[r²SCAN] Ba2MnNpS6 (space group C2/m): ΔEf = -1.79 eV per atom
[r²SCAN] ScHfPt4Ge2 (space group Amm2): average interband dielectric loss factor ε″ over the 800–2500 nm band = 17
[r2SCAN+U] KIn2CrF6 (space group Pnnm): magnetisation μ0M = 0.20 T
[r²SCAN] ScPd15Zn4 (space group P4/mmm): Sc 3d PDOS at EF (states/eV/Sc atom) = 0.43, Pd 4d PDOS at EF (states/eV/Pd atom) = 1.01, Zn 3d PDOS at EF (states/eV/Zn atom) = 0.017
[r²SCAN] TiNbSi (space group Pnma): interband part of Im ε(ω) at a photon energy of 0.5 eV = 66, interband part of Im ε(ω) at a photon energy of 0.75 eV = 55, interband part of Im ε(ω) at a photon energy of 1 eV = 36, interband part of Im ε(ω) at a photon energy of 1.25 eV = 32, interband part of Im ε(ω) at a photon energy of 1.5 eV = 29, interband part of Im ε(ω) at a photon energy of 2 eV = 23
[r²SCAN] CaCoRuP2 (space group I-4m2): electronic DOS at the Fermi energy = 0.37 per eV per atom
[r²SCAN] DyNi10Si2 (space group P4/nmm): bandwidth of hyperbolic dispersion = 0.00 eV, average interband dielectric loss factor ε″ over the 800–2500 nm band = 50
[r²SCAN] Fe2Co2Pt3 (space group Cmmm): average interband dielectric loss factor ε″ over the 800–2500 nm band = 40
[r²SCAN] Ca2OsIO6 (space group C2/m): me* at 5° from a = 0.65 mₑ, electron m* at 5° relative to the a–b plane normal = 3.6 mₑ, electron effective mass along b = 4.2 mₑ
[r2SCAN+U] Ca2LaMoO6 (space group P2_1/c): volume = 13.8 A^3/atom
[r2SCAN+rVV10] ordered Cs0.5Rb0.5HgCl3 (space group C2/c): magnitude of CQ(Rb) = 6.85 MHz, position of the highest-frequency peak in the rubidium NQR spectrum = 3.95 MHz
[r2SCAN+rVV10] Cs2RbSr2Br7 (space group I4/mmm): volume = 42.4 A^3/atom